Computed values

Compound & Space group & System & Functional & Result \\
\hline
Ga₂AlN₃ & Cmc2₁ & - & DFT-r2SCAN & E_f -0.98 eV/atom \\
YZrNi₈B₂ & P6/mmm & - & DFT-r2SCAN & volume 11.8 Å³/atom \\
trirutile-type Al₂TeO₆ & - & (100) facet & DFT-r2SCAN & E_surf 1.72 J/m² \\
In₂AsSe & P4/mmm & - & r2SCAN+rVV10 & degree of elongation of the equilibrium particle shape 1.06; ECS flatness 1; weighted surface energy of the Wulff shape 0.55 J/m²; formation energy ΔEf for a 5 nm crystallite -0.323 eV/atom; sphericity of the Wulff shape 0.91; contribution of {001} to the surface area of the equilibrium crystal shape (ECS) 19.8 % \\
Mg4GeSi & R-3m & - & DFT-r2SCAN & volume 21.2 Å³/atom \\
Sr7AgPd24O32 & Im-3 & - & DFT-r2SCAN & G-modulus 67 GPa; Young's modulus (Y) 179 GPa \\
Hf3C2O & P-3m1 & - & DFT-r2SCAN & volume 12.3 Å³/atom \\
Ba₄ZnO & R3̄m & - & DFT-r2SCAN & E_f -0.82 eV/atom \\
Y₄InS₂ & Cmcm & - & DFT-r2SCAN & volume 25.1 Å³/atom \\
KCdCl₃ & Pnma & (010) facet & r2SCAN+rVV10 & E_surf 0.42 J/m² \\
Ti₂Ag & I4/mmm & - & DFT-r2SCAN & calculated density 6.60 g cm⁻³; decomposition energy (negative if stable) -6 meV atom⁻¹; cohesive energy (E_coh) 4.12 eV/atom; DOS at the Fermi level 0.54 per eV per atom \\
KNb₃O₈ & P2₁/m & - & DFT-r2SCAN & E_f -2.78 eV/atom \\